Formula & Space group & System & Theory & Remark & Result \\
\hline
Ca3IrO6 & R-3, #148 & T = 600 K & r2SCAN & - & cutoff frequency for 50% of the phonon heat transport 58 cm-1; cutoff frequency for 90% of the phonon heat transport 148 cm-1 \\
Na2Cu2TeO6 & C2/m & at 600 K & r2SCAN & - & median group speed of heat-carrying modes in the direction of poorest heat conduction 1.8 km/s; median relaxation time of heat-carrying phonons along the lowest-κ direction 5.0 ps \\
Sc4Ge2O & I4/mmm & - & r2SCAN & - & average phonon frequency of the Sc atoms 193 cm-1; average phonon frequency of the Ge atoms 148 cm-1; average phonon frequency of the O atoms 403 cm-1 \\
Ca3MoO6 & R-3, #148 & - & HSE06 & - & high-frequency relative permittivity 3.74; real part of the refractive index 1.93; optical birefringence 0.045; R (below E_g) 0.101; electronic polarisability 15.7 Å³ per formula unit \\
CdSiN2 & Pna21, #33 & T = 600 K & r2SCAN & - & percentage ratio of third-order to harmonic forces under classical thermal sampling 18; percentage contribution of four-phonon processes to the scattering of heat-carrying phonons 9; percentage contribution of tunneling to thermal conductivity 4 \\
wurtzite BeSe & - & holes & HSE06+SOC & - & S (300 K, doping 1e+18 cm⁻³) 422 uV/K; S (300 K, doping 1e+19 cm⁻³) 235 uV/K; S (300 K, doping 1e+20 cm⁻³) 107 uV/K; S (300 K, doping 1e+21 cm⁻³) 32 uV/K \\
La2ZnTi2O8 & P-4m2, #115 & holes & HSE06+SOC & - & S (600 K, doping 1e+18 cm⁻³) 784 uV/K; S (600 K, doping 1e+19 cm⁻³) 586 uV/K; S (600 K, doping 1e+20 cm⁻³) 389 uV/K; S (600 K, doping 1e+21 cm⁻³) 204 uV/K \\
Hf2TiS6 & C2/m, #12 & - & r2SCAN+rVV10 & - & S rms displacement from equilibrium along a, ⟨u_a²⟩^(1/2), at 298 K 0.093 Å; root mean square displacement (RMSD) of S along the crystallographic b axis at 298 K 0.082 Å; S c-axis RMS displacement at 298 K 0.090 Å \\
Ag3NbSe2S2 & Cmm2, #35 & - & r2SCAN and r2SCAN+rVV10 & - & high-frequency relative permittivity 5.19; ε_ionic 0.37; real part of the refractive index 2.28; optical birefringence 0.027; R (below E_g) 0.152; electronic polarisability 30.8 Å³ per formula unit \\
ZnCo2Se4 & Fd-3m & electrons & r2SCAN+SOC & The undoped crystal's own electrons and holes change the coefficient by 10 μV/K or more up to 10¹⁸ per cm³ at 300 K, up to 10¹⁹ at 600 K and up to 10²⁰ at 900 K, and the second set's often at heavier doping and lower temperature too. Those values hang on the gap, and on giving electrons and holes the same relaxation time. r2SCAN usually makes a gap too narrow. HSE06 gives these bands a gap of 0.91 eV & S (900 K, doping 1e+18 cm⁻³) -126 uV/K; S (900 K, doping 1e+19 cm⁻³) -147 uV/K; S (900 K, doping 1e+20 cm⁻³) -266 uV/K; S (900 K, doping 1e+21 cm⁻³) -193 uV/K \\
AlB2-type MgB2 & P6/mmm & at 600 K & r2SCAN & - & median group velocity of heat-carrying phonons along the direction of highest thermal conductivity 5.5 km/s; median lifetime of heat-carrying phonons along the direction of highest thermal conductivity 1.2 ps \\
Ba2ZnSnS5 & Cmc21 & - & r2SCAN+rVV10 & - & average on-site IFC (Ba) 81 N/m; average on-site IFC (Zn) 107 N/m; average on-site IFC (Sn) 150 N/m; average on-site IFC (S) 101 N/m \\